Computed values

Formula  Space group  Functional  Result
ScAsTe  Pnma  DFT-HSE06  calculated least direct gap 0.58 eV
ScAl2N3  Cmc21  DFT-r2SCAN  largest coupling of a longitudinal thickness vibration 19.8 %; largest longitudinal piezoelectric strain coefficient 19.9 pC/N; largest longitudinal piezoelectric stress coefficient 2.67 C/m²; largest transverse coefficient e31,f of a clamped film 2.42 C/m²; largest longitudinal piezoelectric voltage coefficient 103.6 mV m/N; largest harvesting figure e31,f²/ε 36.9 GPa
AgNiCoO4  P-1  DFT-r2SCAN  density 6.21 g/cm³; cohesive energy 4.33 eV/atom
NaLa2BiSeS  P-3m1  rev-vdW-DF2  net moment 0.00 μB per atom